Simulation summary

orthorhombic MgNiSi (space group Pnma, no. 62), (010) face, 11.9 Å thick layer
functional: HSEsol
work function φ: 4.56 eV

rhombohedral Sr4S3 (space group R-3m, no. 166), (10-11) face, 3.6 Å thick layer
functional: HSE
work function φ: 2.67 eV

trigonal Pd2AuTe6 (space group P-31m, no. 162), (11-20) face, 14.2 Å thick layer
functional: GGA-PBEsol
work function φ: 4.66 eV

Zr4SnC2Sb (space group P-6m2), (11-20) surface, 5.1 Å film
functional: DFT-LDA
work function φ: 3.87 eV

rhombohedral IrRh2Ni2Al5 (space group R3m, no. 160), (11-20) face, 6.2 Å thick layer
functional: r²SCAN
work function φ: 4.93 eV

LaAu2, (110) film, about 8 Å thick, with Pt for the outermost Au
functional: BLYP
work function φ: 2.94 eV

tetragonal Ag9Cu (space group P4/m, no. 83), (110) face, 9.0 Å thick layer
functional: DFT-LDA
remark: doubtful: the cell, or its vacuum, may be too small for this result
work function φ: 4.38 eV

PtCu3Zn (space group C2/m), (100) surface, 8.2 Å film
functional: rMS-RPBEl
work function φ: 4.13 eV

monoclinic PtPd5 (space group C2/m, no. 12), (100) face, 9.0 Å thick layer
functional: optPBE-vdW
work function φ: 5.54 eV

tetragonal Y2ScGe2 (space group P4/mbm, no. 127), (100) face, 14.5 Å thick layer
functional: HSE
work function φ: 3.08 eV

MgZr2Au3, (101)-oriented film, t_film ≈ 12 Å, surface ∥ parent {301}_tet, Hg replacing the outermost Au
functional: vdW-DF-C09
work function φ: 3.24 eV

tetragonal BaScAu (space group P4/nmm, no. 129), (100) face, 14.5 Å thick layer
functional: HSE12s+SOC
work function φ: 2.47 eV

Cu2SnCl6, palladium at the copper position in a sheet, sublattice concentration 1/8
functional: r²SCAN
remark: doubtful
work function φ: 4.96 eV

tetragonal La2Ni4P3 (space group I-4m2, no. 119), (100) face, 7.9 Å thick layer
functional: r²SCAN
work function φ: 3.69 eV

orthorhombic SrLa5Au6 (space group Cmmm, no. 65), (100) face, 7.9 Å thick layer
functional: HISS
work function φ: 2.83 eV

SrPdP (space group I41md), (100) surface, 6.3 Å film
functional: GGA-PBEsol
work function φ: 3.59 eV

La2InGa (space group P4/mmm), (110) surface, 10.7 Å film
functional: PBEsol+D3(BJ)
work function φ: 2.97 eV

tetragonal HfTaGe (space group P4/nmm, no. 129), (001) face, 22.2 Å thick layer
functional: GGA-PBEsol
work function φ: 3.07 eV

rhombohedral Sc2Pd4ZnIn (space group R-3m, no. 166), (10-10) face, 5.2 Å thick layer
functional: HSE
work function φ: 3.82 eV

rhombohedral BaSrIrGa (space group R3m, no. 160), (11-20) face, 8.7 Å thick layer
functional: r2SCAN+SOC
work function φ: 2.68 eV

orthorhombic Rh2Ni3 (space group Immm, no. 71), (001) face, 19.2 Å thick layer
functional: GGA-PBEsol
work function φ: 4.89 eV

orthorhombic IrIn2O6 (space group Pnnm, no. 58), (001) face, 17.4 Å thick layer
functional: r2SCAN+D3(BJ)
work function φ: 4.96 eV

orthorhombic RhPd5 (space group Cmmm, no. 65), (100) face, 7.7 Å thick layer
functional: GGA-PBEsol
work function φ: 5.24 eV

Ta3Ru4Al (space group P4/mmm), (110) surface, 6.5 Å film
functional: r2SCAN+SOC
work function φ: 4.72 eV

V2Ru2Ga (space group Cmcm), (110) surface, 5.9 Å film
functional: HSE
work function φ: 3.72 eV

tetragonal Zr4CuAs (space group P4/mcc, no. 124), (101) face, 4.1 Å thick layer
functional: GGA-PBEsol
work function φ: 3.70 eV

Sn3S4Se2, As substituting for Se in a sheet, 25% As
functional: PBEsol+D3(BJ)
remark: doubtful
work function φ: 6.13 eV

CoAuIn3 (space group P3m1), (11-20) surface, 9.0 Å film
functional: BEEF-vdW
work function φ: 4.52 eV

V3Mo, (100)-oriented film, approximately 9 Å thick, {100} in cubic notation, with niobium replacing the outermost vanadium
functional: HSE
work function φ: 4.16 eV

NbMo2SSe5, neutral sulfur-on-selenium antisite (site 2 of 5) in a sheet, 27-atom host supercell
functional: rev-vdW-DF2
work function φ: 5.60 eV

dichromium boride (Cr2B), (010)-oriented film, thickness ≈ 7 Å, Mo substituted for the outermost Cr
functional: r²SCAN
remark: doubtful
work function φ: 3.60 eV

orthorhombic Fr2Ni3Te4 (space group Fmmm, no. 69), (110) face, 5.7 Å thick layer
functional: BEEF-vdW
work function φ: 3.11 eV